formula; symmetry; system; method; remark; result
gasparite-(La) (lanthanum arsenate); -; -; HSE06; -; "elastic modulus E at the HSE06 level 121 GPa; shear elastic modulus 46.3 GPa; bulk modulus of elasticity 103 GPa"
La2Mo2O7; Pnnm; -; r²SCAN+U; -; "largest site-resolved magnetic moment 0.85 μB; saturation magnetization 0.00 T; energy advantage of parallel spin alignment over the best alternative arrangement -181 meV per magnetic atom"
RbEr2Cu3Se5; Cmcm; -; HSE06; 4f levels left out; theoretical smallest direct gap 2.18 eV
Cs3HSe2O8; C2/m; (001) surface; r2SCAN; -; E_vac − E_VBM 5.69 eV
Ba2NiZn; R3m; -; r²SCAN+rVV10; -; formation energy per atom -0.09 eV per atom
Sm2Co2Ga; Immm; -; PBEsol; -; non-f band gap (PBEsol, valence from the Hubbard-I limit) 0.0 eV
Mg4MnTe5; I-4; -; r²SCAN+rVV10; the magnetic order is undecided; "largest site-resolved magnetic moment 4.42 μB; saturation magnetization 0.18 T; energy advantage of parallel spin alignment over the best alternative arrangement -1 meV per magnetic atom"
Rh2BeGe; Fm-3m; -; r²SCAN+rVV10; -; formation energy per atom -0.60 eV per atom
Sc4In2O9; P-3c1; (01-12) surface; r2SCAN; -; E_vac − E_VBM 5.81 eV
Co2GaAl; P4/mmm; -; r2SCAN; -; volume 11.5 Å³ per atom
NaGeSbO5; C2/c; -; HSE06; -; theoretical band gap 4.23 eV
Ga2TeSe2; I41md; -; r2SCAN; -; formation energy per atom -0.62 eV per atom
Rh7In; Fm-3m; -; r2SCAN; -; volume 14.3 Å³ per atom
Co2Sc2O3S2; Imm2; -; r2SCAN; -; "largest site-resolved magnetic moment 2.24 μB; saturation magnetization 0.00 T; magnitude of the spin polarization at the Fermi level 0.00 %; energy advantage of parallel spin alignment over the best alternative arrangement -11 meV per magnetic atom"
CuVP2S6; P1; -; HSE06; -; theoretical band gap 1.91 eV
SrMg2Bi2; P-3m1; -; r²SCAN+rVV10, at 300 K with vibrations; -; r2SCAN volume at room temperature including vibrational effects 32.08 Å³ per atom